With DFT (PBEsol), we obtain for a (001) slab of B27-TiB (9.1 Å thin film) an E_surf of 3.41 J/m².

Calculations on Ta_W in WO₃ (P4/nmm, #129) (1-in-8 doping, with -1% equibiaxial strain parallel to (001)) with SCAN (remark: doubtful: it includes the strain energy of another functional's geometry) yield a substitutional energy of -0.72 eV.

With rev-vdW-DF2, we obtain for In₂AlGa₃Sb₆ (Cm, #8) (remark: doubtful: the cells may differ in a second way, such as a distortion that only some of them made, so their differences needn't come from the stated change) an electronic density of states near the Fermi level (within about 0.4 eV) of 0.419 states/eV per atom.

With DFT-LDA, we obtain for V substituting for Hf in HfS3 (P21/m) (under +1.5% of biaxial strain in the (001) plane, 1 in 8) a theoretical E_LUMO − E_HOMO of 0.387 eV.